First-principles data

| Crystal | Space group | Case | Theory | Remark | Isotropic hfcc a(³¹P) [MHz] | Axial hyperfine parameter b of phosphorus-31 (with A∥ = a + 2b) [MHz] |
|---|---|---|---|---|---|---|
| zinc-blende GaP | F-43m, No. 216 | Au_Ga, charge +1, spin 3/2, about Td symmetry, nucleus: P with 4 Ga at 2.36 to 2.37 Å, 5.95 Å from the atom with the most spin, mean of 12 alike | DFT-HSE06 | the ground state is unsure; the isotropic part lacks core polarization | 10.4 | 5.45 |